DFT results

Compound, Space group, Method, Lowest optical phonon at Γ (negative if imaginary) by r2SCAN [cm⁻¹], Highest phonon at Γ without the LO shift by r2SCAN [cm⁻¹], Lowest phonon among the waves that double the cell (negative if imaginary) by r2SCAN [cm⁻¹], "Most imaginary phonon (negative, or 0 if there is none) by r2SCAN [cm⁻¹]", Top of the phonon spectrum by r2SCAN [cm⁻¹], Mean phonon frequency by r2SCAN [cm⁻¹]
Ni₃ScSi₂, #191, "r²SCAN, harmonic", 60, 447, 64, 0, 473, 240
Cd₃Li₂O₄, #166, "r²SCAN, harmonic", 75, 593, 40, 0, 666, 291
ScZn₃, #194, "r²SCAN+rVV10, harmonic", 61, 262, 47, 0, 262, 153
Zr2N2S, P63/mmc, "r²SCAN, harmonic", 71, 646, 47, 0, 704, 350